DFT results

When the gas-phase dissociative electron attachment e⁻ + AlEtCl → AlCl + C2H5⁻ is calculated with r²SCAN-D4//ωB97X-D3(BJ) (remark: not checked against measurements), the thermochemical threshold energy at 0 K is 1.78 eV.
When the electron-attachment-induced cleavage of vapor-phase RhFCl2 into neutral RhFCl and the atomic chlorine anion is calculated with B2GP-PLYP-D3(BJ)//ωB97X-D3(BJ) (remark: not checked against measurements), the thermochemical threshold energy at 0 K is -1.50 eV.
When the gas-phase dissociative electron attachment e⁻ + ZnEt(NCO) → Zn(NCO)⁻ + C2H5 is calculated with PBE0-D3(BJ)//ωB97X-D3(BJ) (remark: not checked against measurements), the thermochemical threshold energy at 0 K is 0.78 eV.
When dissociative attachment of a free electron to an isolated CoI molecule to form Co⁻ and I is calculated with CCSD(T)//ωB97X-D3(BJ) (remark: not checked against measurements; includes a large, rough spin-orbit shift), the thermochemical threshold energy at 0 K is 1.78 eV.
When dissociative ionization of gaseous W(CO)(NO) to W(NO)⁺ + CO + 2e⁻ by electron impact is calculated with PBE0-D3(BJ)//ωB97X-D3(BJ) (remark: not checked against measurements; a ground state's spin is unsure), the thermochemical threshold energy at 0 K is 9.84 eV.
When the gas-phase dissociative electron attachment e⁻ + CH2NH2 → CH2=NH + H⁻ (parent molecule: aminomethyl radical) is calculated with B2GP-PLYP-D3(BJ)//ωB97X-D3(BJ) (remark: not checked against measurements), the thermochemical threshold energy at 0 K is 1.08 eV.
When the gas-phase ion-pair formation e⁻ + MoCl3(NEtMe) → MoCl3⁻ + NEtMe⁺ (rearranged) + e⁻ is calculated with B2GP-PLYP-D3(BJ)//ωB97X-D3(BJ) (remark: not checked against measurements), the thermochemical threshold energy at 0 K is 5.90 eV.
When the gas-phase dissociative electron attachment e⁻ + Rh(MeCp)(CO) → Rh(MeCp)⁻ + CO is calculated with B2GP-PLYP-D3(BJ)//ωB97X-D3(BJ) (remark: not checked against measurements; a ground state's spin is unsure), the thermochemical threshold energy at 0 K is 1.80 eV.
We ran ωB97M-V//ωB97X-D3(BJ) on the gas-phase dissociative electron attachment e⁻ + Ta(NEt)Br3 → Ta(NEt)Br2 + Br⁻ (remark: not checked against measurements) and found that its thermochemical threshold energy at 0 K is 0.89 eV.
We ran ωB97M-V//ωB97X-D3(BJ) on the production of OAc⁻ plus Mg(OAc) by dissociative attachment of a free electron to vapor-phase Mg(OAc)2 (remark: not checked against measurements) and found that its thermochemical threshold energy at 0 K is 2.45 eV.
When the gas-phase ion-pair formation e⁻ + SnMe3(NMe2) → SnMe3⁺ + NMe2⁻ + e⁻ is calculated with B2GP-PLYP-D3(BJ)//ωB97X-D3(BJ) (remark: not checked against measurements), the thermochemical threshold energy at 0 K is 8.58 eV.
We ran PBE0-D3(BJ)//ωB97X-D3(BJ) on the gas-phase dissociative ionization e⁻ + RhCp(CO)(NMe3) → Rh(CO)(NMe3) + Cp⁺ + 2 e⁻ (remark: not checked against measurements) and found that its thermochemical threshold energy at 0 K is 11.20 eV.
We ran PBE0-D3(BJ)//ωB97X-D3(BJ) on the electron-attachment-induced cleavage of vapor-phase Nb(O)H2 into neutral NbH2 and the atomic oxygen anion (remark: not checked against measurements) and found that its thermochemical threshold energy at 0 K is 6.18 eV.
We ran ωB97M-V//ωB97X-D3(BJ) on the gas-phase dissociative ionization e⁻ + SnMe(OMe) → SnMe⁺ + OCH3 + 2 e⁻ (remark: not checked against measurements) and found that its thermochemical threshold energy at 0 K is 10.04 eV.
We ran PBE0-D3(BJ)//ωB97X-D3(BJ) on the gas-phase dissociative ionization e⁻ + SnMe2(vinyl) → SnMe2 + C2H3⁺ + 2 e⁻ (remark: not checked against measurements) and found that its thermochemical threshold energy at 0 K is 10.73 eV.
We ran r²SCAN-D4//ωB97X-D3(BJ) on the gas-phase ion-pair dissociation e⁻ + SbOF2 → SbOF⁺ + F⁻ + e⁻ (remark: not checked against measurements) and found that its thermochemical threshold energy at 0 K is 10.12 eV.